Computed values

## amorphous oxide of In and Ga in the atomic ratio 2:1, In atom (bonded to 5 O; to 6 O without the defect; 3.67 Å from the defect) at an O vacancy holding one H (charge -1; as H on metal; the missing O was bonded to 2 In and 2 Ga; nearest metals In at 1.9 Å, Ga at 2.1 Å, In at 2.2 Å, Ga at 2.3 Å and Ga at 3.4 Å)
r²SCAN results
remark: such values missed their lab check, which had only other elements; a learned potential made the glass; it may ionize in a larger cell; metals trap two of the electrons, and in HSE06 such forms are almost never as stable as charge +1; includes a lasting rearrangement of the glass
quadrupole coupling constant C_Q of ¹¹⁵In: 306 MHz
EFG asymmetry parameter η: 0.75

## cubic Y₂O₃, pair made of silicon incorporated on the yttrium sublattice and a hydrogen interstitial, charge 0, C3 symmetry, local vibrational mode: the 3rd highest of 4, 2-fold degenerate
PBEsol at r²SCAN's lattice results
remark: its lab check passed, but had no case like this; the structure may be metastable in r2SCAN
ω_harm: 764 1/cm

## c-In₂O₃, nitrogen incorporated on the oxygen sublattice, charge +2, spin 1/2, about C1 symmetry, nucleus: In with 5 O at 2.09 to 2.21 Å and 1 N at 2.32 Å, 2.32 Å from the atom with the most spin
HSE06 results
remark: the isotropic part lacks core polarization
principal ¹¹⁵In hyperfine coupling constant of smallest magnitude: -193 MHz
¹¹⁵In A-tensor principal component (middle in magnitude): -228 MHz
¹¹⁵In hyperfine A-tensor eigenvalue with the largest absolute value: -236 MHz

## amorphous oxide of Ga and Zn in the atomic ratio 2:1, O atom (bonded to 2 Ga and 1 Zn; 3.92 Å from the defect) at an O vacancy holding two H (charge 0; as two H on metals; the missing O was bonded to 3 Ga; nearest metals Ga at 1.8 Å, Ga at 2.1 Å, Ga at 2.2 Å, Zn at 3.4 Å and Ga at 3.5 Å)
r²SCAN results
remark: not checked against measurements; a learned potential made the glass; with the core hole its sign may differ
initial-state ΔBE(O 1s) vs. the O mean in the defect-free film: -0.22 eV
initial-state O 1s core-level shift (CLS) from the same atom's binding energy in the pristine structure: 0.04 eV

## oxygen vacancy (V_O) close to the interface between amorphous HfO₂ and amorphous SiO₂, 1.3 Å into the amorphous HfO2 from interface 2, total charge +1, reaction: H in the O vacancy → the vacancy + H on a nearby anion
r²SCAN + transition-state theory with a kT/h prefactor results
remark: one path at one site in one model; not checked against measurements
log10 of the forward rate constant (s⁻¹) from the ZPE-corrected barrier at 125 °C: -23.9
log10 of the forward rate constant (s⁻¹) from the ZPE-corrected barrier at 400 °C: -8.6

## amorphous In-Zn oxide (In:Zn = 1:5), O atom (bonded to 4 Zn; 3.27 Å from the defect) at an O vacancy with one H 2.7 Å away (charge -1; as H on metal; the missing O was bonded to 4 Zn; the metals nearest to the vacant site are Zn at 1.6 Å, Zn at 1.7 Å, Zn at 1.7 Å, Zn at 2.8 Å and Zn at 3.1 Å)
HSE06 on r²SCAN geometries results
remark: such values missed their lab check; a learned potential made the glass; metals trap two of the electrons, and in HSE06 such forms are almost never as stable as charge +1
¹⁷O NMR quadrupolar coupling parameter C_Q: -2.03 MHz

## single Ag-for-Si substitution 2.3 Å deep in the Mo/Si-terminated (110) slab of tetragonal MoSi₂
rev-vdW-DF2 results
remark: this method missed its lab check on pure metals
substitutional energy of Ag at the Si site (μ_Ag and μ_Si from the pure solids): 3.05 eV

## A-type La₂O₃, pair made of aluminum incorporated on the lanthanum sublattice and germanium incorporated on the lanthanum sublattice, charge 0, spin 1/2, about C1 symmetry, nucleus: O with 5 La at 2.43 to 2.80 Å, 3.11 Å from the atom with the most spin, mean of 2 alike
HSE06 results
remark: this charge is never the stable one
smallest-magnitude principal value of the ¹⁷O hyperfine tensor: -7.39 MHz
¹⁷O HFC principal value A_ii (second largest in magnitude): -7.43 MHz
¹⁷O HFC principal value A_ii (greatest in magnitude): -21.8 MHz
core contribution to the ¹⁷O Fermi contact term: 3.97 MHz

## Ce-doped monoclinic HfO₂ (P21/c) with 12.5% of cation sites substituted, +2% biaxial strain relative to the polar phase's (001) plane, lowest-energy orientation for this phase, one Hf₂₈Ce₄O₆₄ SQS cell
r²SCAN+rVV10 results
mean in-plane stress (tensile positive): 0.3 GPa

## Al [Fm3̄m], substitutional silicon atom
PBEsol on r²SCAN geometries results
remark: not checked against measurements
E_sol(Si) vs. bulk Si: 0.35 eV

## monoclinic ZrO2 [P21/c], Ca on Zr's site next to N on O's site, charge +2, spin 1/2, on the O site with 3 Zr at a mean 2.09 Å, about C1 symmetry, nucleus: Zr with 7 O at 2.04 to 2.49 Å, 3.41 Å from the atom with the most spin
PBEsol on HSE06 geometries results
remark: the isotropic part lacks core polarization
anisotropic component (A∥ − A_iso)/2 of the ⁹¹Zr hyperfine tensor: -1.79 MHz

## V2N [P-31m], interstitial Si
optB86b-vdW on r²SCAN geometries results
remark: not checked against measurements
E_sol(Si) vs. bulk Si: 3.96 eV

## a shorted capacitor of wurtzite Al0.67Sc0.33N (0001) between Pt(111) electrodes, 8 cation planes thick, ordered alloy with zigzag chains of the rarer cation, fcc Pt strained to fit the film, abrupt single-domain model, with W in place of the metal of the electrode's first plane at its top interface, polarized away from the top interface, planes counted from the interface that the polarization points away from
r²SCAN+rVV10 results
remark: not checked against measurements
Fermi-level density of states of cation layer 7: 0.0086 per eV per cation
Fermi-level density of states of cation layer 8: 0.021 per eV per cation

## the reaction CH3CH(CH2)O* → CH3CHCH2* + O* on Si/Ti-terminated Ti5Si3(0001)
harmonic transition-state theory on r²SCAN+rVV10//rev-vdW-DF2 results
remark: the same calculation in rev-vdW-DF2 missed its lab check on barriers; run without spin, with rev-vdW-DF2's change with spin added; the program warned about an electronic state; an adsorbed atom has sunk below the surface; no saddle, as the path falls straight to the products
log10 of the site-normalized backward rate constant in s⁻¹ at unit coverages, 300 °C: -10.6

## alpha-Al₂O₃ [R3̄c], pair made of calcium incorporated on the aluminum sublattice and fluorine incorporated on the oxygen sublattice, charge +2, spin 1, about C1 symmetry, nucleus: Ca with 1 F at 2.10 Å and 5 O at 2.14 to 2.28 Å, part of the defect, 4.06 Å from the atom with the most spin
r²SCAN on HSE06 geometries results
remark: the isotropic part lacks core polarization
⁴³Ca Fermi contact coupling: -11.0 MHz
anisotropic ⁴³Ca hyperfine constant b (A∥ = a + 2b): 1.75 MHz

## α-cristobalite SiO2(101) with 4.9 single silanols per nm², reaction O-Nb(OEt)4* + H2O → O-Nb(OH)(OEt)3* + EtOH (co-reactant's ligand exchange; following O-H* + Nb(OEt)5 → O-Nb(OEt)4* + EtOH; the grafted Nb is bonded to one O and one OH of the surface), 1.63 nm² cell
r²SCAN+rVV10 results
remark: not checked against measurements
E_ads before reaction (negative = bound): -0.87 eV
ΔE_rxn (separated reactants → separated products): 0.63 eV
ΔE from infinitely separated reactants to infinitely separated products for the best of the sites tested: 0.11 eV
E(adsorbed products before desorption) − E(separated reactants): -0.80 eV
E_des of the gas-phase product: 1.43 eV

## Si₄O₅N₂ film on the Si(001) substrate, added O atom (bonded to 2 Si at 1.63 Å with an angle of 148°; 0.6 Å into the Si from the interface) at a regular Si-Si bond with added O (charge 0; 0.9 Å into the Si from the interface) in a stack
PBEsol ΔSCF on HSE06 geometries results
remark: atoms' shifts narrowly missed their lab check; one small model of the interface; includes this model's interface dipole
E_B − ⟨E_B⟩ for O 1s (average taken inside the amorphous Si₄O₅N₂ without the defect): -1.09 eV
O 1s binding energy shift due to initial-state effects, relative to the line averaged over the interior of the amorphous Si₄O₅N₂ before the defect is introduced: -0.06 eV
core-hole screening part of the oxygen 1s XPS peak shift from the mean position inside the defect-free amorphous Si₄O₅N₂ layer: -1.03 eV

## 2H-AlN, pair made of hafnium incorporated on the aluminum sublattice and magnesium incorporated on the aluminum sublattice, charge 0, atom: N with 2 Al at 1.86 Å, 1 Hf at 1.98 Å and 1 Mg at 2.07 Å, 2.0 Å from the defect
HSE06 ΔSCF on r²SCAN geometries results
remark: such values missed their lab check
N 1s binding energy shift with respect to the pristine bulk: -0.35 eV

## amorphous mixed oxide of indium, gallium and zinc in the atomic proportions 3:1:1, Ga atom (with a share of the trapped electrons; neighbours O at 1.89, 1.91 and 1.93 Å; nearest metal Zn at 2.43 Å; 4.11 Å from the defect) at interstitial H (charge -1; as a hydroxyl; nearest metals In at 2.6 Å, Zn at 2.8 Å, In at 2.8 Å, In at 2.9 Å and In at 3.0 Å)
r²SCAN results
remark: a learned potential made the glass; it may ionize in a larger cell; metals trap two of the electrons, and in HSE06 such forms are almost never as stable as charge +1; includes a lasting rearrangement of the glass
sphere-projected s population difference for the same atom (defective minus defect-free): 0.12

## N dangling bond backed by three Ga, with the N replaced by Se, near the Si₃N₄/polar GaN interfaces, depth 1.0 Å in the GaN, N-polar (0001̄) face against Si₃N₄, interface 2
r²SCAN results
remark: one site in one model; not checked against measurements
passivation reaction energy (negative if exothermic) exchanging atoms with trigonal Se and N2 molecules (Fermi level at mid-gap of GaN): -0.16 eV

## parallel bilayer of ZnBr₂ in the CdI₂ structure on ZrS₂, stacking AbC–BcA, stacking notation starts at the bottom, capitals mark anions, common in-plane lattice imposed on the layers
r²SCAN+rVV10 results
remark: not checked against measurements
bilayer energy minus that of the AbC AbC stacking sequence: 9.14 meV per unit cell
vertical distance between the nearest atomic planes of adjacent layers: 3.215 Å
potential step (top vacuum minus bottom vacuum): 55.9 mV
wavenumber of the rigid-layer shear mode: 13.4 1/cm
wavenumber of the rigid-layer breathing mode: 33.0 1/cm
bottom-to-top interlayer electron transfer Δn: -1.65 ×10¹² cm⁻²

## the reaction CH3CNH* → CH2CNH* + H* on Pt(111)
optB88-vdW//rev-vdW-DF2 results
remark: not checked against measurements
surface reaction energy ΔE, each adsorbate in its own cell: 0.67 eV

## amorphous-phase TiSi₂O₆, one H2O molecule, at one cell's bottleneck, in a ring of 4 Ti, 6 Si and 10 O atoms, centred 2.05 Å from the nearest atom of the undisturbed glass, closest contact H to O 1.82 Å, at the transition state
r²SCAN+rVV10 results
remark: a learned potential made the glass; a lower path may be missing
net Bader charge on the molecule: -0.01 e
longest intramolecular bond length: 0.979 Å
largest atomic displacement u_max (glass atoms only): 0.59 Å
glass strain energy: 0.78 eV

## rock salt-type GaN:Mg,Sn (4.17% Mg, 4.17% Sn, relative to all cations), zero pressure, one Ga₄₄Mg₂Sn₂N₄₈ SQS
r²SCAN results
remark: the same calculation in r2SCAN+rVV10 missed its lab check
total energy relative to the wurtzite structure: 863.3 meV per formula unit

## ferroelectric t-PbTiO₃(001) (P4mm) between (001)-oriented copper plates with no voltage across them, N = 17 cation planes, TiO₂-ended film, epitaxially strained fcc Cu electrodes, abrupt interfaces, one polar domain
spin-polarized r²SCAN+rVV10 on geometries relaxed without spin results
remark: the same calculation in HSE06 missed its lab check; the electrode is strained by up to 8.7%; carriers spilled into the film in r2SCAN+rVV10, so barriers and fields reflect a pinned band edge, not the interface
n-type Schottky barrier with polarisation pointing away from the interface: 0.55 eV
electron barrier Φ_e at the interface with positive bound polarization charge: -0.45 eV
hole barrier height for polarization directed away from the interface: 1.41 eV
p-type Schottky barrier with polarisation pointing towards the interface: 2.41 eV

## amorphous oxide of In and Ga in the atomic ratio 3:1, In atom (bonded to 5 O and 1 H; to 6 O without the defect; 2.21 Å from the defect) at an O vacancy holding one H (charge +1; as H on metal; the missing O was bonded to 4 In; nearest metals In at 2.2 Å, In at 2.4 Å, In at 2.6 Å, In at 2.7 Å and Ga at 2.9 Å)
LAK on r²SCAN geometries results
remark: such values missed their lab check, which had only other elements; a learned potential made the glass
quadrupole coupling constant C_Q of ¹¹⁵In: -267 MHz

## amorphous oxide of In and Zn in the atomic ratio 1:2, O atom (bonded to 1 In and 3 Zn; 3.75 Å from the defect) at interstitial H (charge -1; as a hydroxyl; nearest metals Zn at 2.5 Å, In at 2.8 Å, Zn at 2.9 Å, Zn at 3.1 Å and In at 3.1 Å)
r²SCAN results
remark: not checked against measurements; a learned potential made the glass; it may ionize in a larger cell; metals trap two of the electrons, and in HSE06 such forms are almost never as stable as charge +1; without the cell's charged background, about 0.2 eV higher per unit of positive charge; with the core hole its sign may differ
initial-state ΔBE(O 1s) vs. the O mean in the defect-free film: 0.21 eV
initial-state O 1s core-level shift (CLS) from the same atom's binding energy in the pristine structure: 0.04 eV

## BN [F-43m], recoiling B atom, bonded to 4 N, 184-atom cell at 0 K, kicked about 3° off [-1-1-1], 68° from pointing at a bonded neighbour, on a line that passes 0.2 Å from the N atom 4.7 Å ahead
r²SCAN molecular dynamics results
peak kinetic energy of the most energetic secondary recoil for a primary recoil of 11.9 eV: 1.6 eV
peak kinetic energy of the most energetic secondary recoil for a primary recoil of 14.3 eV: 1.7 eV
peak kinetic energy of the most energetic secondary recoil for a primary recoil of 17.2 eV: 5.8 eV
peak kinetic energy of the most energetic secondary recoil for a primary recoil of 18.8 eV: 3.4 eV
peak kinetic energy of the most energetic secondary recoil for a primary recoil of 20.6 eV: 3.5 eV
peak kinetic energy of the most energetic secondary recoil for a primary recoil of 22.6 eV: 4.3 eV

## β-Si3N4(0001) with 6.0 NH2 and 6.0 NH per nm², etch step (*N)2(*NH)Si(CF3) + H2O(g) → (*N)2(*NH)Si(OH) + CHF3(g) (H2O replacing CF3), 1.50 nm² cell
HSE06-D3(BJ)//r²SCAN+rVV10 results
calculated pre-reaction bandgap of the thin slab with surface states: 4.50 eV
highest occupied level of the slab relative to the vacuum level before reaction: -5.23 eV
slab conduction band minimum (CBM) including surface states, relative to vacuum, before reaction: -0.74 eV
calculated thin-slab band gap including surface states after the reaction step and removal of any gaseous product: 4.39 eV
highest occupied energy level of the slab relative to vacuum after the reaction step and removal of any gaseous product: -5.08 eV
lowest unoccupied orbital energy ε_LUMO of the slab relative to E_vac (post-step, any volatile product removed): -0.69 eV

## a single Ag adatom on bare CoSi2(111), ending in a Si-Co-Si trilayer
r²SCAN+rVV10 results
shortest distance to an Co atom at the transition state of the lowest-barrier hop: 2.55 Å
elevation above the unadsorbed surface's outermost atom at the activated state of the easiest hop: 1.69 Å
q_Bader(TS), lowest-barrier hop: 0.10 e
abs(m_s) of the adatom from Hirshfeld partitioning, saddle point of the lowest-barrier hop: 0.00 μ_B

## aqueous conversion of [CuI2(H2O)3] (square pyramidal, doublet) to [CuI2(H2O)2] (square planar, doublet), reaction balanced with liquid water
PBE0-D3(BJ)/SMD//B3LYP-D4 with no outer waters results
remark: not checked against measurements
ΔG° at 25 °C: -0.3 kJ/mol

## SiH₃N(CH₃)₂* → N(CH₃)₂* + SiH₃* on C54-TiSi₂(111) (Si-terminated) with 1.7 C₆H₆/nm² preadsorbed, slab cell with a surface area of 1.82 nm²
rev-vdW-DF2 results
remark: the barrier may be too high, as the path starts above the reactants' lowest state
transition-state N–Si bond length for the bond being broken: 2.42 Å
magnitude of the TS imaginary frequency with the slab atoms held fixed: 69 1/cm
net adsorbate charge at the transition state from Bader analysis: -0.79 e
zero-point energy correction to the forward activation energy: 0.00 eV